Calculated properties

The etch step (*O)SnF3 + H2O(g) → *OH + SnF3(OH)(g) (H2O breaking the last Sn-O back bond; once the site has reacted with 2 HF; Sn in place of the reacting Si atom; the site also has a dative bond to *OH) on low-cristobalite SiO₂(101) carrying 4.9 single silanol (≡Si–OH) sites per nm² (1.63 nm² surface cell) was studied in rev-vdW-DF2//r2SCAN+rVV10 (remark: r2SCAN+rVV10 missed its lab check on barriers; a higher saddle may lie on the way; other bonds change too; the saddle may be that of another motion), where its energy barrier from the adsorbed reactants to the transition state equals 0.81 eV, its saddle-point energy relative to the separated-reactant asymptote equals -0.17 eV and its reverse barrier from an intermediate equals 0.53 eV.
Within HSE06-D3(BJ)//r2SCAN+rVV10 with a CCSD(T) cluster correction, the etch step (*N)2(*NH)SiH + HF(g) + H2O(g) → (*N)2SiHF···*NH2 + H2O(g) (HF adding across the Si-N back bond (to *NH), with H2O as the proton's relay) on β-Si3N4(0001) with 6.0 Si-H and 6.0 NH per nm² (1.50 nm² cell) (remark: r2SCAN+rVV10 missed its lab check on barriers; a lower path may exist) is found to have an energy barrier from the adsorbed reactants to the transition state of 1.37 eV, a saddle-point energy relative to the separated-reactant asymptote of 0.51 eV and a reverse barrier height measured from the adsorbed product state of 0.69 eV.
The reaction Si-H* + Cu(acac)2 → Si-Cu(acac)* + Hacac (ligand exchange on a hydrogen-ended surface) on Si(100)-(2×1)-H with singly H-terminated dimer atoms (1.18 nm² surface cell) was studied in HSE06-D3(BJ)//r2SCAN+rVV10 (remark: not checked against measurements; crowded by its periodic images), where its activation barrier from the adsorbed state equals 1.42 eV, its ΔE_TS with reactants at infinite separation as reference equals 0.56 eV, its activation energy of the reverse reaction starting from the adsorbed products equals 1.00 eV and its effective energy barrier including the desorption step (largest climb from any state to any later state) equals 1.42 eV.
The etch step (*Ge)SiBr3 + H2O(g) → *GeH + SiBr3(OH)(g) (H2O breaking the last Si-Ge back bond) on H-terminated Ge(111) (one H per surface Ge atom) (1.25 nm² surface cell) was studied in HSE06-D3(BJ)//r2SCAN+rVV10 (remark: r2SCAN+rVV10 missed its lab check on barriers), where its energy barrier from the adsorbed reactants to the transition state equals 1.83 eV, its saddle-point energy relative to the separated-reactant asymptote equals 1.63 eV, its reverse barrier height measured from the adsorbed product state equals 2.05 eV and its overall E_a (max. rise from any state to a later one, incl. desorption) equals 1.83 eV.